According to r²SCAN, Cd substituting for In in InGaF6 (R-3) (1 in 4) has a net magnetic moment of the simulation cell (spin only) of 1 Bohr magnetons and a maximum spin magnetic moment on a single atom of 0.175 Bohr magnetons.